## amorphous InGaZnO_x (In/Ga/Zn molar ratio 5/1/3), Zn atom (bonded to 3 O; to 4 O without the defect; 2.26 Å from the defect) at an O vacancy holding one H (charge +1; as H on metal; the missing O was bonded to 1 Ga and 2 Zn; nearest metals Ga at 1.9 Å, Zn at 2.0 Å, Zn at 2.3 Å, In at 3.0 Å and Ga at 3.4 Å)
LAK on r2SCAN geometries results
remark: such values missed their lab check; a learned potential made the glass; the sign means little, as η is near 1
QCC C_Q for Zn-67: -43.5 MHz

## amorphous In-Zn oxide (In:Zn = 1:2), Zn atom (bonded to 4 O at 1.95 to 2.00 Å) (the higher in coupling of 2 such), defect-free, quenched sample 1
HSE06 on r2SCAN geometries results
remark: such values missed their lab check; a learned potential made the glass; the sign means little, as η is near 1
QCC C_Q for Zn-67: 10.9 MHz

## a-InGaZnO4 (cooling rate 270 K/ps), Zn atom (bonded to 4 O; 3.74 Å from the defect) at an O vacancy (charge 0; the missing O was bonded to 1 In and 2 Zn; nearest metals Zn at 1.4 Å, In at 1.7 Å, Zn at 1.8 Å, In at 3.2 Å and Zn at 3.5 Å)
r²SCAN results
remark: such values missed their lab check; a learned potential made the glass; the structure isn't a minimum in HSE06
QCC C_Q for Zn-67: 21.9 MHz
η_Q: 0.37

## amorphous InGaZnO_x (In/Ga/Zn molar ratio 1/3/6), Zn atom (bonded to 4 O; 3.83 Å from the defect) at an O vacancy holding one H (charge +1; as H on metal; the missing O was bonded to 1 Ga and 3 Zn; nearest metals Zn at 1.7 Å, Zn at 1.9 Å, Zn at 2.2 Å, Ga at 2.9 Å and Zn at 2.9 Å)
r²SCAN results
remark: such values missed their lab check; a learned potential made the glass
QCC C_Q for Zn-67: 35.8 MHz
η_Q: 0.89

## amorphous InGaZnO_x (In/Ga/Zn molar ratio 5/1/6), Zn atom (bonded to 4 O and 1 H; to 5 O without the defect; 1.90 Å from the defect) at an O vacancy holding one H (charge +1; as H on metal; the missing O was bonded to 2 In and 2 Zn; nearest metals Zn at 2.0 Å, In at 2.3 Å, Zn at 2.4 Å, In at 2.5 Å and Zn at 2.9 Å)
r²SCAN results
remark: such values missed their lab check; a learned potential made the glass
QCC C_Q for Zn-67: 21.3 MHz
η_Q: 0.48

## amorphous InGaZnO_x (In/Ga/Zn molar ratio 1/1/2), Zn atom (bonded to 4 O; 2.34 Å from the defect) at interstitial H (charge -1; as a hydroxyl; nearest metals Zn at 2.3 Å, Zn at 2.3 Å, Ga at 2.5 Å, Ga at 2.8 Å and In at 3.0 Å)
LAK on r2SCAN geometries results
remark: such values missed their lab check; a learned potential made the glass; metals trap two of the electrons, and in HSE06 such forms are almost never as stable as charge +1
QCC C_Q for Zn-67: 28.0 MHz

## amorphous InGaZnO_x (In/Ga/Zn molar ratio 3/2/1), Zn atom (bonded to 4 O at 1.95 to 2.12 Å), quenched sample no. 1, free of defects
HSE06 on r2SCAN geometries results
remark: such values missed their lab check; a learned potential made the glass
QCC C_Q for Zn-67: 20.1 MHz

## indium zinc oxide (amorphous, 1 In per 3 Zn), Zn atom (bonded to 5 O at 1.92 to 2.33 Å), quenched sample no. 3, free of defects
LAK on r2SCAN geometries results
remark: such values missed their lab check; a learned potential made the glass
QCC C_Q for Zn-67: 19.6 MHz

## amorphous In-Ga-Zn oxide (In:Ga:Zn = 1:1:4), Zn atom (bonded to 4 O; 2.03 Å from the defect) at an O vacancy (charge +2; the missing O was bonded to 2 In, 1 Ga and 1 Zn; nearest metals In at 1.9 Å, Zn at 2.0 Å, Ga at 2.4 Å, In at 2.6 Å and Zn at 3.2 Å)
r²SCAN results
remark: such values missed their lab check; a learned potential made the glass
QCC C_Q for Zn-67: 36.5 MHz
η_Q: 0.57

## amorphous In-Ga-Zn oxide (In:Ga:Zn = 2:2:1), Zn atom (bonded to 4 O at 1.89 to 2.08 Å), defect-free, quenched sample 2
LAK on r2SCAN geometries results
remark: such values missed their lab check; a learned potential made the glass
QCC C_Q for Zn-67: 23.4 MHz

## amorphous InGaZnO_x (In/Ga/Zn molar ratio 4/1/1), Zn atom (bonded to 4 O at 1.91 to 2.13 Å), quenched sample no. 4, free of defects
LAK on r2SCAN geometries results
remark: such values missed their lab check; a learned potential made the glass
QCC C_Q for Zn-67: -27.3 MHz

## amorphous In-Ga-Zn oxide (In:Ga:Zn = 2:1:3), Zn atom (bonded to 4 O; 3.91 Å from the defect) at an O vacancy (charge 0; the missing O was bonded to 1 In, 2 Ga and 1 Zn; nearest metals Ga at 1.5 Å, In at 1.9 Å, Zn at 2.0 Å, Ga at 2.4 Å and In at 3.2 Å)
LAK on r2SCAN geometries results
remark: such values missed their lab check; a learned potential made the glass
QCC C_Q for Zn-67: -29.7 MHz

## amorphous InGaZnO_x (In/Ga/Zn molar ratio 4/2/3), Zn atom (bonded to 4 O; 3.64 Å from the defect) at an O vacancy holding one H (charge -1; as H on metal; the missing O was bonded to 1 In, 1 Ga and 2 Zn; nearest metals In at 1.4 Å, In at 2.1 Å, In at 2.1 Å, Zn at 3.0 Å and Ga at 3.4 Å)
LAK on r2SCAN geometries results
remark: such values missed their lab check; a learned potential made the glass; metals trap two of the electrons, and in HSE06 such forms are almost never as stable as charge +1; the sign means little, as η is near 1
QCC C_Q for Zn-67: 23.7 MHz

## amorphous Ga-Zn oxide (Ga:Zn = 1:1), Zn atom (bonded to 4 O at 1.92 to 2.12 Å), defect-free, quenched sample 2
HSE06 on r2SCAN geometries results
remark: such values missed their lab check; a learned potential made the glass; the sign means little, as η is near 1
QCC C_Q for Zn-67: -24.0 MHz

## gallium zinc oxide (amorphous, 5 Ga per 1 Zn), Zn atom (bonded to 4 O at 1.86 to 2.06 Å), quenched sample no. 2, free of defects
r2SCAN with semicore states results
remark: such values missed their lab check; a learned potential made the glass
QCC C_Q for Zn-67: 24.6 MHz

## indium zinc oxide (amorphous, 1 In per 5 Zn), Zn atom (bonded to 4 O; 3.07 Å from the defect) at an O vacancy holding two H (charge 0; as two H on metals; the missing O was bonded to 1 In and 3 Zn; nearest metals Zn at 2.0 Å, Zn at 2.1 Å, In at 2.4 Å, Zn at 2.6 Å and Zn at 2.6 Å)
r²SCAN results
remark: such values missed their lab check; a learned potential made the glass
QCC C_Q for Zn-67: 20.3 MHz
η_Q: 0.40